Calculated properties

1. N dopant at the O site of amorphous In-Ga-O with cation ratio In:Ga = 1:2, at an O site originally bonded to Ga at 1.85 Å, In at 2.12 Å, In at 2.19 Å, Ga at 2.21 Å, Fermi level at the conduction band minimum, against ½N2 and ½O2: HSE (remark: a learned potential made the glass; not checked against measurements, and a related check on crystals missed; one site in one model) formation energy (charge +1) 5.70 eV, formation energy (charge -1) 2.84 eV
2. amorphous In-Zn mixed oxide with a molar In-to-Zn ratio of 1:3, Zn atom (neighbours O at 2.00, 2.04, 2.09, 2.11 and 2.37 Å; H at 1.74 Å; nearest metal Zn at 2.78 Å; 1.74 Å from the defect) at interstitial H (charge 0; as H on metal; nearest metals Zn at 1.7 Å, Zn at 1.8 Å, Zn at 2.8 Å, Zn at 2.9 Å and In at 2.9 Å): HSE06 on r²SCAN geometries (remark: a learned potential made the glass; the structure isn't a minimum in HSE06; this form is never the stable one in HSE06) net s spin on the atom (in its PAW sphere) -0.010 electrons, net p spin on the atom (in its PAW sphere) 0.009 electrons, net d spin on the atom (in its PAW sphere) 0.059 electrons
3. the reaction CHC(O)O* → CO2* + CH* on Ru(10-11): harmonic transition-state theory on optB88-vdW//rev-vdW-DF2 (remark: the same calculation in rev-vdW-DF2 missed its lab check on barriers) log10 of the forward rate constant in s⁻¹ (200 °C) 6.4, log10 of the forward rate constant in s⁻¹ (300 °C) 7.5, log10 of the forward rate constant in s⁻¹ (400 °C) 8.4, log10 of the backward rate constant in s⁻¹ (300 °C, per site at unit coverages) -0.3
4. one NH3 molecule on free-standing pristine hexagonal bilayer SiO2: HSE06-D3(BJ) on r²SCAN+rVV10 geometries (remark: r2SCAN+rVV10 missed its lab check on the few such cases measured; partly strain, at r2SCAN+rVV10's lattice constant) energy relative to the free gas (at the transition state for passing through) 0.90 eV, barrier to pass through the sheet from its physisorption well 1.04 eV, barrier from its well within the opening to the highest point of its way through 0.92 eV